Computed values

Calculations on a free-standing (111) nanofilm (thickness 2.2 nm) of rhodium (Rh) (space group Fm-3m, No. 225) (10 ML thick) with PBEsol on rescaled r2SCAN geometries (remark: not checked against measurements) yield an excess energy over the bulk crystal (0 K) of 0.186 eV/atom and an excess energy per nominal surface area (0 K) of 2.41 J/m².
With DD-PBE0, we obtain for a-InGaZnO4 (cooled at 270 K/ps) with interstitial H (Δμ = 0 relative to ½H2, EF = CBM, sample 2 with 168 atoms) (remark: a learned potential made the glass; not checked against measurements) a formation energy at the most stable site (charge +1) of -0.72 eV and a formation energy at the most stable site (charge -1, counting only the hydride at -1) of 0.11 eV.
With r2SCAN+rVV10, we obtain for Zr(NEtMe)4 adsorbed on Ru(0001), with a quarter layer of O in hcp hollows (2×2) (0.57 intact molecules per nm²) a deformation energy of the surface of 0.79 eV, a deformation energy of the adsorbate of 1.91 eV, an interaction energy of the deformed adsorbate and surface of -5.70 eV and a nonlocal dispersion term of the adsorption energy of -1.62 eV.
With transition-state theory on ωB97M-V//r2SCAN+rVV10, we obtain for the ligand transfer F* + AlCl(CH3)2 → CH3* + AlFCl(CH3), which hands CH3 to a top Zr atom (originally bonded to 5 F and 3 O) on fluorinated m-ZrO2(-111) with 18.0 F/nm² (periodic surface cell, 1.33 nm² in area) (remark: r2SCAN+rVV10 missed its lab check on barriers; a higher saddle may lie on the way; a lower path may exist; the barrier may be largely the molecule's release from another site; the products lie above the transition state; the starting site has a lower form; the surface is metastable, as it has a lower form) a log10 of the rate of crossing the barrier in s⁻¹ (from the gas at 1 Torr, per free site, 350 °C) of -0.3, a log10 of the rate constant of crossing the barrier in s⁻¹ (from the adsorbed state, 150 °C) of -3.6, a log10 of the rate constant of crossing the barrier in s⁻¹ (from the adsorbed state, 250 °C) of -0.6 and a log10 of the rate constant of crossing the barrier in s⁻¹ (from the adsorbed state, 350 °C) of 1.4.